DFT results

| crystal | space group | case | functional | remark | result |
|---|---|---|---|---|---|
| Zr2PdNi | P4/mmm | - | EAM (force field) | doubtful: it relaxed to a cell whose proportions differ from the given one's by over 8%; without LO-TO splitting | highest Γ-point phonon frequency 220 cm⁻¹ |
| MnBr2 | - | sheet | GGA-PBE | - | lowest q = 0 optical phonon frequency ν_opt (minus sign if imaginary) 77.99 cm⁻¹ |
| Ge2BiSbTe5 | #160 | - | optB88-vdW | without LO-TO splitting | highest Γ-point phonon frequency 175 cm⁻¹ |
| GaAlN2 | P3m1 | -2.4% biaxial strain in the (11-20) plane | GGA-PBE | - | strain energy 15.30 meV per atom; mean in-plane stress σ∥ (positive = tensile) -9.139 GPa |
| Bi2RuVO6 | #123 | - | r2SCAN meta-GGA | doubtful | N(E) within ~0.2 eV of EF 0.494 states/eV per atom; near-EF spin polarization 81.05 %; largest atomic spin magnetic moment 1.164 μ_B |
| GaB2AsSb2 | #44 | - | GGA-PBEsol | - | ρ 5.861 g/cm^3; average nearest-neighbor distance ⟨dNN⟩ 2.206 Å; length of lattice vector a 3.788 Å; length of lattice vector b 11.28 Å; c 5.433 Å; mean bond length between the B site and its 4 nearest neighbours 2.243 Å |
| GeSi2 | #12 | (001) in-plane biaxial strain of +3% | GFN1-xTB (tight binding) | - | strain energy 16.77 meV per atom; mean in-plane stress σ∥ (positive = tensile) 3.776 GPa |
| cubic niobium(III) nitride | - | - | r2SCAN meta-GGA | - | N(E) within ~0.2 eV of EF 0.475 states/eV per atom; average band velocity magnitude at EF 8.495 10⁵ m/s; structural energy difference relative to the I41md form 194.9 meV per atom |